First-principles data

| Crystal | Case | Theory | Remark | Result |
|---|---|---|---|---|
| c-Si | silicon vacancies, q = +2, no scattering by free electrons or holes | HSE06 (partly with r2SCAN force constants) + T-matrix and Boltzmann transport | the same calculation in r2SCAN missed its lab check on dopants that give free carriers; the change in the bonds probably reaches beyond the atoms calculated; rough, as it's largely extrapolated to long waves; from a small supercell, whose images affect the defect strongly; a lower structure may have been missed; this charge state may not be the stable one; rough, as an atom is too loosely held to be harmonic | phonon thermal conductivity at 300 K and a defect density of 1 × 10²¹ cm⁻³ 13.7 W m-1 K-1 |
| single Co atom on freestanding monolayer 1H-WSe₂ with a V_W defect | deposited from above, final relaxed position, 80 atoms in the periodic sheet | HSE06+rVV10 on r2SCAN+rVV10 geometries | - | E_HOMO − E_vac (atom side) -5.28 eV; E_LUMO vs. vacuum level on the side with the atom -4.38 eV |